{"formula": "bare TiN(100) surface", "case": "reaction [C4H9S]* + WF6 → F* + [C4H9S]WF5 at a full inhibitor layer of butanethiol (bound by BuSH → C4H9S* + ½ H2; 5.6 per nm²), surface cell area 1.78 nm²", "xc": "optB88-vdW//r2SCAN+rVV10", "remark": "not checked against measurements; from a constrained structure, not a true saddle; its electronic state is in doubt; the constraint may raise the top; the reference layer relaxed to a lower form; the top may be a constrained point on the way into the layer", "activation barrier from the adsorbed state [eV]": 1.78}
{"formula": "amorphous Si3N4 with 4.3 F and 4.3 NH per nm²", "case": "reaction Hf(NMe2)4 → Hf(NMe2)3* + NMe2* (opening one of the surface's Si-N bonds; Hf(NMe2)4 = tetrakis(dimethylamido)hafnium), 1.16 nm² cell", "xc": "ωB97M-V//r2SCAN+rVV10", "remark": "r2SCAN+rVV10 missed its lab check on barriers; crowded by its periodic images; its edge-sharing tetrahedra may be unusually reactive; one patch of a glass that a learned potential made; the saddle may be that of another motion; the slab has a lower form", "activation barrier from the adsorbed state [eV]": 0.43, "ETS relative to the separated reactants [eV]": -1.10}